scandium aluminum gallium nitride ScAlGa2N4 (Pm, no. 6) by DFT (PBEsol) => m_e* 0.26 m₀
HfSnSe4, sheet by HSEsol (remark: doubtful: the gap is so narrow that the bands may be crossed or inverted) => calculated electronic band gap 0.13 eV